Relaxed structures from a DFT study of these cases:
- an N vacancy with added 2 H near the interface of Si3N4 on the polar faces of Al0.25Ga0.75N
- an N vacancy near the interface of Si3N4 on the polar faces of Al0.25Ga0.75N

They can include metastable forms and reference structures, such as a clean host or a free molecule. Learned potentials proposed many of the starting structures, and made any amorphous part.

A periodic cell (Al20Ga55H23N145Si50, net moment 1 μB), relaxed in r2SCAN:
293
Lattice="11.4786 0 0 -0.4415 11.4701 0 -0.3003 -0.2072 23.7841" pbc="T T T"
H 7.261 10.333 0.012
N 10.197 1.208 0.469
N 0.043 6.637 0.538
N 9.175 4.414 0.676
N 6.989 1.991 0.771
N 3.832 2.722 0.83
N 0.749 3.527 0.837
N 6.089 5.034 0.76
N 2.12 8.905 0.831
N 10.561 9.688 0.81
N 4.302 11.087 0.77
N 1.633 0.425 0.937
N 3.098 5.812 0.931
N 8.302 7.378 0.91
N 5.239 8.049 0.898
N 7.465 10.433 0.996
Ga 8.739 2.506 1.24
Ga 10.139 7.866 1.325
Al 9.249 10.977 1.302
Ga 6.533 0.29 1.417
Ga 3.355 0.901 1.435
Al 0.403 1.686 1.355
Ga 5.687 3.197 1.395
Ga 10.951 4.878 1.399
Ga 7.834 5.579 1.439
Al 4.759 6.275 1.44
Ga 1.791 7.056 1.373
Al 0.837 10.196 1.407
Ga 2.578 4.106 1.454
Ga 6.983 8.64 1.531
Ga 3.896 9.338 1.485
N 8.786 2.527 3.247
N 9.228 10.952 3.217
N 0.355 1.766 3.269
N 10.96 4.855 3.309
N 10.1 7.853 3.283
N 0.857 10.086 3.316
N 6.519 0.221 3.358
N 3.485 0.964 3.379
N 5.656 3.331 3.35
N 2.57 4.067 3.401
N 7.819 5.556 3.359
N 4.817 6.334 3.359
N 1.731 7.121 3.367
N 6.941 8.625 3.438
N 3.888 9.331 3.407
Ga 1.679 0.454 3.92
Ga 10.094 1.255 3.94
Ga 6.993 2.026 3.927
Al 3.036 5.839 3.926
Ga 10.543 9.66 3.924
Ga 7.455 10.454 3.947
Ga 3.897 2.763 3.985
Ga 0.799 3.529 3.968
Ga 9.196 4.298 3.952
Al 6.082 5.067 3.968
Ga -0.038 6.619 3.99
Ga 8.328 7.352 3.964
Al 5.203 8.086 3.994
Al 2.131 8.866 3.994
Ga 4.339 11.152 4.026
N 1.687 0.471 5.892
N 10.093 1.247 5.892
N 6.983 1.974 5.894
N 3.886 2.76 5.926
N 0.765 3.56 5.924
N 9.243 4.318 5.901
N 6.098 5.054 5.853
N 2.987 5.856 5.851
N -0.042 6.572 5.939
N 8.325 7.376 5.897
N 5.168 8.134 5.865
N 2.155 8.863 5.896
N 10.531 9.665 5.874
N 7.424 10.487 5.889
N 4.365 11.137 5.977
Ga 6.956 8.674 6.442
Al 6.543 0.228 6.519
Ga 8.754 2.517 6.514
Ga 5.662 3.269 6.529
Ga 2.562 4.063 6.525
Al 10.971 4.819 6.53
Ga 7.862 5.577 6.501
Ga 4.767 6.33 6.515
Al 1.708 7.108 6.497
Ga 10.099 7.888 6.527
Al 3.887 9.373 6.522
Ga 9.209 10.932 6.535
Ga 3.449 0.97 6.56
Ga 0.381 1.752 6.561
Ga 0.824 10.156 6.555
N 6.529 0.241 8.421
N 10.974 4.813 8.429
N 7.808 5.587 8.438
N 1.705 7.109 8.389
N 6.888 8.703 8.353
N 3.913 9.336 8.415
N 3.42 1.002 8.523
N 0.419 1.718 8.535
N 8.748 2.526 8.458
N 5.617 3.284 8.482
N 2.601 4.018 8.487
N 4.818 6.322 8.474
N 10.087 7.934 8.47
N 0.843 10.206 8.53
N 9.217 10.938 8.487
Ga 9.175 4.344 9.035
Ga -0.069 6.633 9.047
Ga 8.255 7.455 9.005
Al 5.229 8.1 9.022
Ga 10.085 1.26 9.105
Ga 6.972 2.009 9.096
Al 3.884 2.759 9.097
Ga 0.828 3.541 9.137
Al 6.089 5.027 9.06
Ga 3.008 5.83 9.088
Ga 2.151 8.869 9.117
Ga 7.425 10.442 9.062
Ga 4.315 11.139 9.059
Al 1.718 0.467 9.175
Ga 10.555 9.71 9.209
H 7.566 6.69 10.736
N 5.324 8.069 10.906
N 3.848 2.731 11.002
N 9.167 4.312 10.966
N 6.005 4.866 10.95
N 2.944 5.86 11.038
N -0.083 6.709 10.97
N 7.467 10.437 11.027
N 4.287 11.039 11.012
N 1.711 0.481 11.116
N 10.083 1.33 11.051
N 7.034 1.961 11.073
N 0.794 3.535 11.135
N 2.223 8.814 11.085
N 10.633 9.839 11.233
Ga 7.411 8.447 11.277
Ga 10.935 4.919 11.524
Ga 4.791 6.273 11.516
Ga 6.497 0.13 11.595
Al 8.781 2.572 11.584
Ga 5.61 3.145 11.633
Ga 9.966 8.033 11.636
Al 4.009 9.233 11.575
Ga 3.497 0.949 11.688
Al 0.36 1.739 11.656
Ga 7.721 5.438 11.658
Al 1.643 7.098 11.667
Ga 9.162 11.055 11.724
Ga 2.585 4.076 11.774
Ga 0.989 10.135 11.872
H 0.234 1.544 13.234
H 3.917 1.151 13.318
N 6.126 -0.03 13.435
N 8.942 2.964 13.392
N 5.038 6.07 13.429
N 7.008 8.199 13.381
N 10.805 5.211 13.464
N 8.083 5.771 13.531
N 4.088 8.672 13.549
N 1.428 7.147 13.553
N 10.06 7.846 13.562
H 7.014 9.2 13.557
N 5.561 3.122 13.71
N 2.953 4.266 13.654
N 9.017 0.034 13.833
N 1.613 9.84 13.824
H 6.538 3.347 13.928
H -0.004 4.532 13.86
H 4.304 9.607 13.937
Si 9.174 4.569 13.954
Si 8.488 7.382 14.021
Si 5.448 7.56 14.042
Si -0.167 6.839 14.134
Si 4.56 4.624 14.196
H 0.445 2.651 14.295
Si 2.403 8.346 14.313
Si 5.501 1.312 14.387
H 9.326 11.013 14.37
Si 6.965 11.281 14.545
Si 8.826 1.76 14.587
N 0.558 3.385 15.011
Si 2.18 3.891 15.12
Si 0.906 10.599 15.111
N 7.224 1.44 15.151
N 1.524 0.804 15.374
N 10.679 10.641 15.535
N 9.22 4.319 15.62
N 3.38 2.723 15.702
N 5.703 7.659 15.739
N 8.477 7.858 15.716
N 4.638 0.43 15.768
N 10.093 1.841 15.784
N 6.605 10.169 15.77
N 4.72 4.823 15.93
N -0.358 6.78 15.887
Si 10.633 3.455 16.043
N 2.824 8.043 16.003
Si -0.102 0.804 16.134
Si 3.017 1.167 16.15
H 9.055 5.107 16.233
N 1.964 5.247 16.249
Si 7.051 8.583 16.31
Si 4.382 7.921 16.749
Si 4.549 3.333 16.831
Si 9.829 7.583 16.755
N 1.297 10.021 16.754
Si 5.264 10.852 16.774
H 6.417 2.043 16.899
Si 3.461 5.385 17.046
Si 0.518 5.742 17.02
Si -0.354 10.198 17.156
N 4.26 9.56 17.393
N -0.387 4.203 17.483
Si 2.518 9.158 17.455
N 5.702 2.348 17.569
H 6.824 6.043 17.691
N 2.587 1.353 17.793
N 10.313 8.915 17.798
N -0.141 0.314 17.862
N 9.409 6.434 17.944
N 4.077 6.691 17.946
N 6.857 0.108 18.021
N 3.508 3.998 18.047
N 7.09 8.761 18.013
H 2.021 0.624 18.199
H 8.758 2.139 18.494
N 0.619 6.742 18.453
Si 7.939 5.99 18.651
Si 7.378 10.357 18.738
Si 2.676 2.735 18.792
Si 10.072 3.882 18.918
Si 5.923 1.273 19.001
N 9.648 2.203 18.983
N 8.365 4.426 19.197
Si 10.578 6.509 19.232
N 2.117 8.846 19.192
Si 10.367 0.682 19.28
N 8.983 10.668 19.361
Si 10.118 9.294 19.5
Si 6.507 8.121 19.581
Si 4.285 6.273 19.675
N 4.983 -0.063 19.805
N 1.303 3.03 19.823
Si 1.616 7.267 19.804
N 10.935 4.977 19.941
N 3.816 2.304 19.977
N 5.435 4.901 20.013
N 2.577 5.859 20.131
N 7.507 6.86 20.103
N 4.899 7.921 20.126
N 6.407 2.474 20.222
N 9.909 7.769 20.174
N 6.644 9.753 20.174
Si 7.119 4.041 20.293
N 2.146 0.32 20.364
Si 1.725 10.065 20.434
Si 1.132 4.653 20.475
N -0.02 9.889 20.453
Si 3.78 0.744 20.648
Si 4.902 3.369 20.608
Si 4.786 9.739 20.657
Si 1.131 1.597 20.91
N 10.992 0.936 20.998
H -0.38 10.703 20.97
Si 8.703 7.374 21.326
N 0.715 7.37 21.42
H 0.175 8.235 21.378
N 3.143 9.88 21.528
Si 7.266 10.097 21.773
N 8.371 0.286 22.01
N 7.353 4.321 22.031
N 0.781 4.832 22.187
N 9.552 6.031 22.216
N 8.213 8.749 22.172
H 7.567 0.831 22.346
N 4.077 0.947 22.326
N 4.513 3.65 22.262
N 5.534 10.152 22.259
Si 9.809 1.261 22.375
N 1.671 2.299 22.394
N 10.112 3.04 22.374
H 5.479 6.144 22.384
Si -0.156 6.244 22.506
Si 8.961 4.407 22.688
Si 5.768 4.754 22.792
Si 4.053 10.834 22.809
Si 3.426 2.417 22.895
Si 0.373 3.353 22.899
H 1.893 8.675 23.593
H 10.211 9.456 23.57
H 7.945 7.329 23.684
H 4.967 7.899 23.662

A periodic cell (Al20Ga55H23N145Si50, charge +2, net moment 1 μB), relaxed in r2SCAN:
293
Lattice="11.4786 0 0 -0.4415 11.4701 0 -0.3003 -0.2072 23.7841" pbc="T T T"
H 7.283 10.305 0.025
N 10.198 1.201 0.475
N 0.043 6.633 0.541
N 9.176 4.409 0.682
N 6.992 1.98 0.788
N 3.833 2.716 0.835
N 0.751 3.524 0.838
N 6.091 5.028 0.77
N 2.129 8.899 0.84
N 10.565 9.68 0.823
N 4.305 11.081 0.778
N 8.306 7.37 0.926
N 5.248 8.044 0.915
N 1.638 0.417 0.95
N 3.103 5.807 0.956
N 7.471 10.42 1.01
Ga 8.745 2.497 1.233
Al 0.406 1.68 1.348
Ga 10.142 7.857 1.329
Al 9.253 10.968 1.308
Ga 6.538 0.275 1.416
Ga 3.362 0.895 1.432
Ga 5.688 3.189 1.391
Ga 10.954 4.874 1.396
Ga 7.837 5.571 1.445
Al 4.767 6.271 1.447
Ga 1.792 7.051 1.369
Al 0.842 10.187 1.408
Ga 2.579 4.097 1.452
Ga 6.99 8.631 1.547
Ga 3.904 9.331 1.492
N 9.232 10.936 3.235
N 0.361 1.756 3.27
N 8.795 2.513 3.251
N 10.969 4.847 3.314
N 10.104 7.842 3.299
N 0.863 10.075 3.325
N 6.532 0.203 3.371
N 3.495 0.953 3.383
N 5.664 3.32 3.356
N 2.578 4.056 3.404
N 7.829 5.546 3.377
N 4.828 6.33 3.376
N 1.737 7.114 3.375
N 3.901 9.319 3.423
N 6.954 8.611 3.463
Ga 1.687 0.446 3.904
Ga 10.103 1.242 3.93
Ga 7.001 2.012 3.912
Ga 9.209 4.282 3.938
Al 3.044 5.829 3.91
Ga 10.552 9.649 3.921
Ga 3.903 2.752 3.974
Ga 0.809 3.518 3.956
Al 6.086 5.054 3.964
Ga -0.027 6.61 3.983
Ga 8.337 7.34 3.972
Al 5.218 8.078 4.008
Al 2.141 8.857 3.991
Ga 7.461 10.436 3.958
Ga 4.347 11.143 4.024
N 3.002 5.846 5.849
N 1.697 0.46 5.888
N 10.106 1.225 5.892
N 6.993 1.954 5.895
N 3.894 2.748 5.924
N 0.78 3.546 5.92
N 9.26 4.294 5.902
N 6.104 5.038 5.86
N 8.339 7.353 5.937
N 5.198 8.13 5.901
N 2.17 8.854 5.902
N 10.543 9.648 5.889
N 7.43 10.453 5.927
N -0.027 6.562 5.95
N 4.374 11.127 5.985
Al 6.55 0.213 6.515
Ga 3.456 0.962 6.546
Ga 0.394 1.739 6.544
Ga 8.765 2.489 6.491
Ga 5.668 3.245 6.509
Ga 2.575 4.052 6.508
Al 10.992 4.802 6.51
Ga 7.872 5.533 6.458
Ga 4.772 6.319 6.504
Al 1.728 7.099 6.484
Ga 10.127 7.875 6.513
Ga 6.976 8.65 6.477
Al 3.897 9.368 6.518
Ga 0.841 10.149 6.539
Ga 9.222 10.918 6.529
N 6.547 0.209 8.429
N 8.762 2.495 8.446
N 11.001 4.799 8.418
N 7.823 5.53 8.432
N 1.728 7.103 8.385
N 3.936 9.326 8.418
N 3.43 0.998 8.518
N 0.429 1.706 8.529
N 5.63 3.267 8.476
N 2.619 4.014 8.482
N 4.831 6.318 8.478
N 10.093 7.911 8.511
N 6.961 8.623 8.477
N 0.853 10.194 8.524
N 9.226 10.92 8.491
Ga 8.307 7.335 8.842
Ga 9.223 4.288 8.986
Al 6.078 5.008 9.015
Ga -0.028 6.607 9.021
Al 5.225 8.086 9.024
Ga 4.317 11.137 9.049
Ga 10.103 1.242 9.096
Ga 6.983 1.994 9.071
Al 3.896 2.751 9.086
Ga 0.856 3.519 9.117
Ga 3.022 5.819 9.083
Ga 2.162 8.866 9.106
Ga 7.45 10.43 9.064
Al 1.731 0.461 9.163
Ga 10.573 9.722 9.193
H 7.977 6.977 10.771
N 9.212 4.311 10.931
N 6.073 4.943 10.923
N 5.266 8.086 10.925
N 10.085 1.322 11.044
N 3.887 2.764 10.994
N 2.974 5.864 11.044
N -0.037 6.687 10.952
N 7.467 10.453 11.033
N 4.279 11.051 10.998
N 1.717 0.488 11.099
N 7.044 1.983 11.054
N 0.821 3.525 11.127
N 2.201 8.82 11.08
N 10.63 9.864 11.225
Ga 7.807 5.485 11.437
Ga 10.984 4.896 11.503
Ga 6.467 0.185 11.586
Al 0.368 1.731 11.648
Al 8.79 2.567 11.562
Ga 5.641 3.183 11.63
Ga 4.793 6.267 11.556
Ga 10.167 8.05 11.604
Ga 6.975 8.71 11.585
Al 3.945 9.274 11.599
Ga 3.496 0.978 11.7
Al 1.677 7.096 11.674
Ga 2.606 4.072 11.779
Ga 9.164 11.071 11.777
Ga 1.008 10.167 11.887
H 0.223 1.532 13.223
H 3.819 1.142 13.293
N 6.094 -0.034 13.41
N 8.92 2.953 13.372
N 10.763 5.226 13.43
N 8.072 5.792 13.444
N 6.99 8.259 13.415
N 5.132 6.063 13.457
N 1.393 7.161 13.544
N 10.008 7.821 13.477
N 4.063 8.67 13.545
N 5.561 3.124 13.71
N 2.951 4.311 13.652
H 7.098 5.609 13.736
N 9.025 0.004 13.804
N 1.593 9.845 13.82
H 6.54 3.318 13.944
H -0.054 4.541 13.865
Si 9.191 4.537 13.926
H 4.275 9.602 13.945
Si 8.437 7.539 14.018
Si -0.194 6.844 14.129
Si 5.474 7.619 14.051
Si 4.55 4.63 14.221
H 0.432 2.667 14.28
Si 2.38 8.351 14.328
Si 5.545 1.304 14.419
H 9.329 10.991 14.366
Si 6.953 11.197 14.489
Si 8.821 1.723 14.566
N 0.528 3.428 14.967
N 7.233 1.393 15.112
Si 2.161 3.913 15.117
Si 0.895 10.617 15.111
N 1.506 0.823 15.364
N 10.665 10.648 15.526
N 9.186 4.345 15.588
N 3.358 2.744 15.69
N 5.695 7.662 15.747
N 8.468 7.884 15.709
N 4.635 0.451 15.758
N 10.085 1.851 15.753
N 6.585 10.179 15.78
N 4.714 4.833 15.94
N -0.39 6.797 15.862
Si 10.609 3.465 16.027
N 2.809 8.048 16
Si -0.117 0.81 16.137
Si 3.004 1.185 16.14
H 9.056 5.139 16.204
N 1.948 5.263 16.241
Si 7.029 8.605 16.317
N 1.285 10.03 16.743
Si 4.529 3.339 16.838
Si 9.812 7.597 16.765
Si 4.369 7.929 16.754
Si 5.26 10.87 16.785
H 6.416 2.063 16.922
Si 0.5 5.754 17.013
Si 3.442 5.395 17.057
Si -0.367 10.206 17.155
N 4.244 9.574 17.381
N 11.064 4.217 17.459
Si 2.505 9.172 17.461
N 5.684 2.357 17.572
H 6.81 6.048 17.688
N 2.582 1.361 17.783
N 10.299 8.924 17.794
N -0.156 0.324 17.853
N 9.392 6.436 17.933
N 4.06 6.701 17.947
N 6.844 0.122 18.026
N 3.484 4.003 18.044
N 7.083 8.769 18.014
H 2.045 0.616 18.202
N 0.6 6.754 18.436
H 8.71 2.148 18.57
Si 7.922 5.994 18.652
Si 7.366 10.368 18.744
Si 2.665 2.734 18.797
Si 10.055 3.887 18.914
Si 5.902 1.28 19.014
N 9.642 2.21 18.972
N 8.352 4.431 19.194
Si 10.563 6.514 19.228
N 2.102 8.853 19.187
Si 10.356 0.689 19.282
N 8.974 10.676 19.357
Si 10.104 9.301 19.505
Si 6.498 8.127 19.585
Si 4.274 6.279 19.682
N 4.972 -0.065 19.808
N 1.294 3.03 19.823
Si 1.602 7.271 19.797
N 10.93 4.98 19.927
N 3.818 2.3 19.969
N 5.421 4.905 20.014
N 2.561 5.862 20.12
N 7.496 6.862 20.103
N 4.888 7.926 20.124
N 6.401 2.48 20.226
N 9.892 7.772 20.167
N 6.637 9.757 20.177
Si 7.109 4.048 20.298
N 2.137 0.323 20.358
Si 1.714 10.068 20.438
Si 1.124 4.655 20.473
N -0.032 9.893 20.451
Si 4.893 3.372 20.613
Si 3.77 0.741 20.653
Si 4.775 9.739 20.663
Si 1.123 1.597 20.911
N 10.983 0.937 20.996
H -0.392 10.707 20.969
Si 8.693 7.375 21.329
N 0.701 7.371 21.41
H 0.161 8.236 21.372
N 3.132 9.881 21.53
Si 7.257 10.098 21.779
N 8.363 0.286 22.013
N 7.346 4.325 22.035
N 0.774 4.832 22.184
N 9.547 6.032 22.217
N 8.204 8.749 22.179
H 7.557 0.835 22.338
N 4.069 0.944 22.33
N 4.505 3.65 22.267
N 5.526 10.148 22.264
Si 9.803 1.258 22.374
N 1.665 2.297 22.396
N 10.106 3.038 22.378
H 5.468 6.145 22.396
Si -0.163 6.245 22.503
Si 8.957 4.407 22.689
Si 5.762 4.755 22.798
Si 4.046 10.83 22.813
Si 3.421 2.415 22.898
Si 0.368 3.352 22.898
H 1.905 8.674 23.603
H 10.213 9.449 23.582
H 7.946 7.321 23.699
H 4.982 7.897 23.678

A periodic cell (Al20Ga55H23N145Si50, charge -1), relaxed in r2SCAN:
293
Lattice="11.4786 0 0 -0.4415 11.4701 0 -0.3003 -0.2072 23.7841" pbc="T T T"
H 7.299 10.295 0.009
N 10.204 1.19 0.464
N 0.048 6.624 0.529
N 9.176 4.399 0.668
N 6.997 1.964 0.764
N 3.835 2.706 0.829
N 0.755 3.513 0.828
N 6.097 5.015 0.761
N 2.14 8.889 0.826
N 10.575 9.672 0.808
N 4.31 11.071 0.775
N 1.646 0.407 0.922
N 3.113 5.795 0.919
N 8.313 7.361 0.908
N 5.255 8.033 0.898
N 7.481 10.41 0.995
Ga 8.746 2.486 1.239
Al 0.415 1.667 1.346
Ga 10.15 7.85 1.327
Al 9.26 10.956 1.31
Ga 6.55 0.262 1.422
Ga 3.365 0.884 1.436
Ga 5.697 3.172 1.39
Ga 10.956 4.862 1.39
Ga 7.843 5.563 1.44
Al 4.771 6.261 1.444
Ga 1.805 7.039 1.362
Al 0.855 10.179 1.402
Ga 2.587 4.093 1.451
Ga 6.998 8.621 1.539
Ga 3.916 9.318 1.496
N 8.805 2.495 3.236
N 9.24 10.922 3.222
N 0.374 1.739 3.258
N 5.677 3.301 3.342
N 10.981 4.829 3.293
N 10.123 7.828 3.278
N 0.885 10.063 3.307
N 6.548 0.184 3.365
N 3.506 0.939 3.375
N 2.591 4.046 3.392
N 7.84 5.53 3.354
N 4.84 6.318 3.36
N 1.758 7.1 3.352
N 6.967 8.595 3.439
N 3.921 9.303 3.417
Ga 1.7 0.43 3.923
Ga 10.114 1.223 3.939
Ga 7.014 1.993 3.93
Ga 9.22 4.267 3.94
Al 3.06 5.817 3.925
Ga 10.568 9.639 3.921
Ga 3.916 2.74 3.983
Ga 0.82 3.502 3.962
Al 6.101 5.039 3.963
Ga -0.01 6.591 3.977
Ga 8.351 7.327 3.973
Al 5.245 8.063 4.026
Al 2.158 8.842 3.992
Ga 7.473 10.407 3.986
Ga 4.362 11.128 4.035
N 6.119 5.018 5.835
N 3.024 5.828 5.84
N 1.714 0.443 5.886
N 10.117 1.205 5.886
N 7.009 1.928 5.891
N 3.91 2.732 5.917
N 0.799 3.522 5.911
N 9.282 4.27 5.874
N 0.007 6.529 5.912
N 8.371 7.33 5.893
N 5.24 8.113 5.906
N 2.195 8.836 5.888
N 10.564 9.644 5.858
N 7.445 10.412 5.936
N 4.39 11.111 5.979
Al 6.573 0.181 6.538
Ga 8.782 2.479 6.511
Ga 5.69 3.235 6.522
Ga 2.59 4.038 6.524
Al 11.005 4.784 6.512
Ga 7.898 5.529 6.483
Ga 4.801 6.302 6.519
Al 1.749 7.079 6.49
Ga 10.15 7.853 6.51
Al 3.928 9.343 6.531
Ga 3.474 0.947 6.563
Ga 0.403 1.718 6.561
Ga 7.04 8.587 6.581
Ga 0.856 10.126 6.554
Ga 9.235 10.891 6.552
N 6.559 0.178 8.432
N 8.775 2.465 8.446
N 11.013 4.776 8.402
N 7.833 5.465 8.372
N 1.777 7.085 8.373
N 10.199 7.908 8.409
N 3.965 9.309 8.414
N 3.442 0.988 8.52
N 0.435 1.686 8.529
N 5.636 3.239 8.469
N 2.629 3.997 8.483
N 4.853 6.296 8.467
N 7.04 8.539 8.539
N 0.89 10.191 8.52
N 9.236 10.891 8.498
Ga 9.21 4.284 9.017
Al 6.118 4.992 9.018
Ga 0.003 6.598 9.015
Ga 10.101 1.212 9.116
Ga 6.994 1.966 9.084
Al 3.91 2.742 9.098
Ga 0.853 3.51 9.129
Ga 3.054 5.807 9.1
Al 5.271 8.061 9.059
Ga 2.188 8.847 9.117
Ga 7.453 10.357 9.117
Ga 4.33 11.116 9.063
Al 1.74 0.45 9.176
Ga 8.484 7.228 9.245
Ga 10.595 9.672 9.187
N 9.178 4.32 10.942
N 6.08 4.944 10.904
N 0.079 6.622 10.933
N 5.12 8.093 10.931
N 3.891 2.761 11.003
N 4.248 11.059 11.008
N 1.715 0.495 11.113
N 10.058 1.304 11.058
N 7.027 1.972 11.057
N 0.813 3.501 11.129
N 2.998 5.838 11.054
N 2.172 8.823 11.093
N 7.391 10.423 11.054
Ga 7.817 5.902 11.238
N 10.643 9.846 11.21
H 8.556 8.388 11.412
Ga 10.946 4.889 11.466
Ga 4.825 6.26 11.543
Ga 10.138 7.942 11.459
Ga 6.463 0.158 11.584
Al 0.341 1.718 11.65
Al 8.765 2.597 11.554
Ga 5.669 3.225 11.606
Ga 6.939 8.482 11.594
Al 3.904 9.285 11.619
Ga 3.495 0.987 11.69
Al 1.71 7.073 11.683
Ga 9.116 11.002 11.713
Ga 2.597 4.065 11.766
Ga 0.96 10.155 11.87
H 0.209 1.55 13.233
H 3.866 1.181 13.319
N 6.044 -0.044 13.411
N 8.877 2.964 13.375
N 10.74 5.239 13.411
N 9.994 7.837 13.433
N 8.064 5.863 13.451
N 5.11 6.088 13.476
H 7.068 5.667 13.622
N 1.388 7.158 13.562
N 6.923 8.366 13.557
N 4.025 8.679 13.591
N 5.544 3.145 13.714
N 2.94 4.307 13.656
N 8.972 0.015 13.811
H -0.081 4.559 13.834
N 1.571 9.85 13.841
H 6.524 3.334 13.95
Si 9.138 4.577 13.871
Si 8.407 7.579 13.985
H 4.24 9.618 13.971
Si -0.233 6.867 14.087
Si 5.455 7.643 14.088
Si 4.544 4.647 14.209
H 0.406 2.683 14.258
Si 2.355 8.356 14.339
H 9.278 10.992 14.345
Si 5.491 1.307 14.38
Si 8.767 1.724 14.55
Si 6.906 11.181 14.477
N 0.511 3.425 14.97
N 7.18 1.389 15.108
Si 2.142 3.915 15.105
Si 0.867 10.624 15.115
N 1.475 0.831 15.374
N 10.639 10.658 15.539
N 9.166 4.37 15.551
N 3.327 2.743 15.704
N 8.468 7.922 15.708
N 4.597 0.449 15.768
N 10.041 1.862 15.752
N 5.658 7.648 15.801
N 6.542 10.194 15.803
N 4.689 4.832 15.946
N -0.404 6.813 15.852
Si 10.57 3.483 15.991
N 2.774 8.057 16.036
Si -0.155 0.827 16.123
Si 2.978 1.182 16.142
H 9.047 5.18 16.145
N 1.929 5.258 16.247
Si 7.007 8.61 16.291
Si 9.798 7.613 16.746
Si 4.507 3.338 16.829
Si 4.339 7.937 16.783
N 1.263 10.059 16.765
Si 5.227 10.875 16.78
H 6.372 2.042 16.892
Si 0.475 5.766 16.987
Si 3.422 5.392 17.055
Si -0.389 10.226 17.159
N 11.028 4.223 17.44
N 4.216 9.585 17.413
Si 2.478 9.183 17.459
N 5.665 2.355 17.567
H 6.787 6.061 17.684
N 2.566 1.355 17.794
N 10.296 8.932 17.803
N -0.185 0.342 17.856
N 9.376 6.455 17.929
N 6.837 0.129 18.034
N 4.026 6.695 17.965
N 7.072 8.773 18.009
N 3.472 4.002 18.053
H 2.01 0.618 18.2
N 0.586 6.749 18.433
H 8.717 2.143 18.501
Si 7.908 6.005 18.635
Si 7.354 10.365 18.733
Si 2.647 2.734 18.793
Si 10.034 3.893 18.888
Si 5.902 1.282 19.002
N 9.61 2.215 18.985
N 8.329 4.439 19.177
Si 10.546 6.517 19.213
N 2.079 8.851 19.195
Si 10.334 0.696 19.278
N 8.959 10.677 19.367
Si 10.095 9.304 19.504
Si 6.485 8.13 19.57
Si 4.252 6.279 19.68
N 4.962 -0.053 19.809
N 1.265 3.027 19.813
Si 1.583 7.267 19.789
N 10.905 4.979 19.916
N 3.777 2.312 19.992
N 5.405 4.909 20.017
N 2.54 5.857 20.128
N 7.483 6.865 20.097
N 4.877 7.926 20.126
N 6.378 2.487 20.216
N 9.886 7.773 20.167
N 6.621 9.759 20.171
Si 7.091 4.055 20.284
N 2.125 0.317 20.365
Si 1.699 10.063 20.443
Si 1.098 4.653 20.46
N -0.048 9.892 20.468
Si 4.875 3.375 20.608
Si 3.757 0.746 20.651
Si 4.766 9.743 20.655
Si 1.11 1.598 20.903
N 10.971 0.938 20.993
H -0.405 10.712 20.975
Si 8.681 7.374 21.318
N 0.69 7.368 21.411
H 0.148 8.232 21.374
N 3.124 9.878 21.531
Si 7.246 10.098 21.768
N 8.354 0.285 22.015
N 7.342 4.32 22.023
N 0.756 4.826 22.172
N 9.536 6.029 22.21
N 8.194 8.75 22.166
N 4.061 0.939 22.329
N 4.502 3.646 22.267
N 5.518 10.149 22.257
H 7.558 0.822 22.383
Si 9.798 1.254 22.376
N 1.661 2.297 22.385
N 10.102 3.033 22.371
H 5.468 6.136 22.393
Si -0.172 6.241 22.499
Si 8.952 4.401 22.681
Si 5.761 4.745 22.796
Si 4.041 10.826 22.813
Si 3.416 2.41 22.895
Si 0.364 3.347 22.892
H 1.922 8.665 23.589
H 10.224 9.445 23.568
H 7.954 7.309 23.682
H 4.983 7.886 23.662
